formula, space group, case, functional, remark, result
rhombohedral C5Hf4W, "R-3m, no. 166", "ε_[0001] = +2.4%, uniaxial", LDA (VWN), -, average DOS within approximately ±0.2 eV of the Fermi level 0.196 states/eV per atom
hexagonal AlC, "P63/mmc, no. 194", -, vdW-DF2, -, average DOS within approximately ±0.2 eV of the Fermi level 0.489 states/eV per atom; Fermi-surface average of v_F 4.703 10⁵ m/s
MoNbS4, -, "atomically thin sheet, +3% in-plane uniaxial strain perpendicular to the shortest lattice vector", DFT (LDA), -, average DOS within approximately ±0.2 eV of the Fermi level 0.479 states/eV per atom
rock-salt LaO, Fm-3m, -, PW91, -, average DOS within approximately ±0.2 eV of the Fermi level 0.506 states/eV per atom; Fermi-surface average of v_F 7.032 10⁵ m/s; Hill-averaged shear modulus G_H 66.74 GPa; VRH Young's modulus 169.9 GPa; elastic constant C11 250.9 GPa; elastic constant C12 61.66 GPa
orthorhombic ordered PtSn0.5Si0.5, "Pmn21, no. 31", "+2% equibiaxial strain in (001), other strain components zero", DFT-PBEsol, -, average DOS within approximately ±0.2 eV of the Fermi level 0.302 states/eV per atom; avg. in-plane stress (+ = tension) 6.346 GPa
tetragonal C3GeSn4, "P-4m2, no. 115", -, DFT-r2SCAN, -, average DOS within approximately ±0.2 eV of the Fermi level 0.083 states/eV per atom
rock-salt niobium carbide, -, -, DFT-PBE, -, average DOS within approximately ±0.2 eV of the Fermi level 0.373 states/eV per atom; Fermi-surface average of v_F 8.012 10⁵ m/s
B2 CoAl, Pm-3m, at 3 GPa, DFT-r2SCAN, -, average DOS within approximately ±0.2 eV of the Fermi level 0.337 states/eV per atom; Fermi-surface average of v_F 2.989 10⁵ m/s
orthorhombic Cd3Ga5, "Pmm2, no. 25", -, DFT-r2SCAN, -, average DOS within approximately ±0.2 eV of the Fermi level 0.336 states/eV per atom
Ti2V2Si3Ge, Pm, -1.2% uniaxial strain along [100], DFT-r2SCAN, -, average DOS within approximately ±0.2 eV of the Fermi level 0.631 states/eV per atom; strain energy 1.880 meV atom⁻¹; axial stress under uniaxial loading (tensile positive) -3.427 GPa
tetragonal AlO4PdY, "I4mm, no. 107", -, DFT-r2SCAN, doubtful, average DOS within approximately ±0.2 eV of the Fermi level 0.070 states/eV per atom
hexagonal NbTe4W, "P-6m2, no. 187", "ε_[1-100] = +3.6%, uniaxial", LAK, -, average DOS within approximately ±0.2 eV of the Fermi level 0.506 states/eV per atom